{"compound": "amorphous indium-gallium oxide (2:1 In:Ga)", "system": "Ga atom (bonded to 5 O at 1.83 to 2.23 Å), defect-free, quenched sample 8", "method": "r2SCAN", "remark": "such values missed their lab check; a learned potential made the glass", "⁷¹Ga quadrupolar coupling constant C_Q [MHz]": 21.4, "η (EFG)": 0.21}
{"compound": "diamond(100)-(2×1), with one H on each dimer atom", "system": "surface C atom (bonded to 3 C, and to O of the adsorbate; level with the adsorbate-free surface's top heavy atom) beside reacted atomic O (turned into OH (with H from the slab, on C)), coverage 0.99 per nm²", "method": "r2SCAN ΔSCF on r2SCAN+rVV10 geometries", "remark": "other products may be lower", "C 1s BE (vs. E_vac of the adsorbate-free surface, one-point calibration to experiment) [eV]": 289.88, "C 1s core-level shift with respect to the substrate line [eV]": 1.58, "ΔBE_initial(C 1s) vs. substrate peak [eV]": 1.41, "screening component of the substrate-referenced carbon 1s binding-energy shift [eV]": 0.17}
{"compound": "hydroxylated (-111) face of monoclinic-phase HfO₂ with singly coordinated OH at 2.3 nm⁻² and bridging OH at 2.3 nm⁻²", "system": "band of the Zr-O stretch of O bonded to two Hf and Zr (mixed with the skeletal bend at Hf bonded to Cl and six O; one mode per cell) at the reacting site after the step O-H* + ZrCl4 → O-ZrCl3* + HCl, 1.3 nm² cell", "method": "rev-vdW-DF2", "remark": "not checked against measurements; the product may have lower forms", "surface-normal component of the infrared intensity per cell [km/mol]": 95}
{"compound": "shorted capacitor of polar (Pca21) Hf0.5Zr0.5O2 (001) on Ti-ended TiN(111) and under Pd(111)", "system": "8 cation planes thick, ordered alloy, rock-salt TiN and fcc Pd strained to fit the film, abrupt single-domain model, polarization counted from cubic fluorite, polarized away from the top interface, at the interface that the polarization points toward", "method": "r2SCAN+rVV10", "remark": "not checked against measurements; the top electrode is strained by up to 5.4%; the film became distorted at an interface; the film reconstructed here", "vertical distance between the outermost film cations and the electrode's surface plane [Å]": 2.66, "corrugation of the electrode plane nearest the film [Å]": 0.17, "Bader charge summed over the near half of the electrode, per interface area [e/nm²]": 5.94, "average net Bader charge of the outermost O in the film [e]": -1.42, "furthest extent of the film's oxygen beyond its last cation layer towards the electrode [Å]": 1.57}